Crystal; Space group; System; Theory; Remark; Substitution energy [eV]
A15 V3Sb; -; Pb atom occupying a Sb lattice site (Pb_Sb), substituted fraction x = 1/8; BEEF-vdW; doubtful: it includes the strain energy of another functional's geometry; 1.95
rhombohedral Na3InCl6; R3; Mg atom occupying a Na lattice site (Mg_Na) (site 3 of 3), substituted fraction x = 1/9; DFT (LDA); doubtful: it includes the strain energy of another functional's geometry; 0.56
rhombohedral CdZnTe2; R3m; In atom occupying a Zn lattice site (In_Zn), substituted fraction x = 1/7; DFT-r2SCAN; doubtful; 0.83
Cd4Zn4SSe7; Pm; Tl substituting for Cd (site 4 of 4), 1 in 8; DFT-PBEsol; -; 1.38
triclinic MnTiVSe4; P1; Hf atom occupying a Ti lattice site (Hf_Ti), substituted fraction x = 1/4; DFT-PBEsol; doubtful: it relaxed to a cell whose proportions differ from the given one's by over 8%; -0.18
Zr4CoP; P4/mcc; Rh substituting for Co, 1 in 4; DFT (LDA); doubtful: it includes the strain energy of another functional's geometry; -0.80
triclinic In4Al3P6Sb; P1; Ge atom occupying a P lattice site (Ge_P) (site 1 of 6), substituted fraction x = 1/12; PET-OMAD-S (machine-learned potential); -; 1.51
defect chalcopyrite HgAl2S4; -; Ge atom occupying an Al lattice site (Ge_Al) (site 2 of 2), substituted fraction x = 1/16; optPBE-vdW; doubtful: it includes the strain energy of another functional's geometry; 3.15